Calculated properties

Task: estimate the PBEsol ΔSCF on r2SCAN geometries result for an O-on-S substitution next to a S vacancy in molybdenite (molybdenum disulfide) (space group No. 194) (2H polytype, at the measured lattice, charge 0, atom: Mo with 1 O at 2.04 Å and 4 S at 2.39 to 2.40 Å, 2.0 Å from the defect) (remark: such values missed their lab check, which had only other elements; less sure, as charge may have moved towards the hole).
Answer: core-level Mo 3d binding-energy shift (relative to the perfect crystal) 0.07 eV